{"formula": "layer-ordered wurtzite AlN with In on 16.7% of cation sites, all in every second (0001) cation layer", "case": "stress-free, Al40In8N48 cell, uniform polarization reversal through the layered hexagonal structure", "xc": "r2SCAN+rVV10", "remark": "not checked against measurements", "energy barrier for polarization reversal [meV per formula unit]": 334.2, "energy of the polarization-reversed state with respect to the starting state, for a fixed dopant arrangement [meV per formula unit]": 0.1, "½ΔP on switching, c-axis component [μC/cm2]": 131.5}
{"formula": "Ga-substituted wurtzite Al0.75Sc0.25N (8.33% cation-site substitution)", "case": "(0001) film at -1% biaxial strain, one quasi-random Al32Sc12Ga4N48 cell, lowest unconstrained path found for polarization reversal in 48 formula units", "xc": "LDA", "remark": "not checked against measurements", "energy barrier for polarization reversal [meV per formula unit]": 86.4}